Calculated properties

| Compound | Case | Functional | Remark | Length of the N–C bond [Å] | Length of the N–Si bond [Å] | z coordinate relative to the highest non-hydrogen atom of the slab without adsorbate [Å] |
|---|---|---|---|---|---|---|
| F/Si(100)-(2×1) (1 ML, one F per dimer atom) | N atom (in C6H16NSi; bonded to 2 C and Si) of reacted SiH3(NiPr2) (split into C6H16FNSi (with F from the slab, with no bond to the surface) and H (on Si)), coverage = 0.85/nm2 | r2SCAN+rVV10 | other products may be lower | 1.48 | 1.70 | 2.5 |